With LAK on r2SCAN geometries, we obtain for an O atom (bonded to 1 In and 2 Ga; 2.91 Å from the defect) at interstitial H (charge -1; as a hydroxyl; nearest metals Ga at 2.3 Å, Ga at 2.5 Å, In at 2.7 Å, In at 2.9 Å and Ga at 2.9 Å) in a-InGaZnO4 cooled at a rate of 3 × 10¹² K/s (remark: such values missed their lab check; a learned potential made the glass; it may ionize in a larger cell; metals trap two of the electrons, and in HSE06 such forms are almost never as stable as charge +1; includes a lasting rearrangement of the glass) a nuclear quadrupole coupling constant C_Q of ¹⁷O of 5.42 MHz.